Computed values

We ran DFT-PBEsol on Cl2HgSSb2Se [Cm] (remark: doubtful: the cell and its end members may not have kept one structure) and found that its mixing enthalpy with respect to C2/m HgSb2Se2Cl2 and C2/m HgSb2S2Cl2 is 1.528 meV/atom.